(101̄0)-plane 180° domain wall of wz-AlN, IDB* model of the zigzag inversion domain boundary, ε_11 = ε_22 = +4% (3 = polar axis) by r²SCAN+rVV10 → average aluminum bond length within a domain 1.927 Å, average length of the bonds formed by Al at the domain boundary 1.925 Å, d_mean(Al) at the domain-wall-motion transition state 1.939 Å
rutile TiO2 with 2 Al for Ti and 1 O vacancy in 8 formula units, lowest arrangement found, (001) film at +1% biaxial strain, space group Cm by r²SCAN+rVV10 (remark: not checked against measurements) → average Al bond length 1.879 Å, shortest Al bond length 1.780 Å, effective coordination number of Al 5.4, max. Al displacement from ideal site 0.29 Å, average Ti bond length 1.929 Å, shortest Ti bond length 1.746 Å